crystal; method; remark; migration energy of the substitutional cobalt–ruthenium vacancy complex along [1-210] [eV]; migration energy of the substitutional cobalt–ruthenium vacancy complex along [10-1-4] [eV]
Co diffusion along the (20-21)[1-210] symmetric tilt grain boundary in hcp Ru; RPBE; the same calculation in r2SCAN missed its lab check; 1.29; 2.29